r2SCAN ΔSCF on r2SCAN+rVV10 geometries gives a C atom (in a molecule with no bond to the surface; bonded to 3 H and C) of intact adsorbed EtOH on α-cristobalite SiO2(101) with 4.9 single silanols per nm² (coverage 0.61 per nm²) (remark: not checked against measurements) a core-level C 1s binding-energy shift (relative to C bonded to 3 H and C in gaseous EtOH) of 0.18 eV, an initial-state part of the C 1s shift (relative to C bonded to 3 H and C in gaseous EtOH) of 0.80 eV and a final-state (screening) part of the C 1s shift (relative to C bonded to 3 H and C in gaseous EtOH) of -0.62 eV.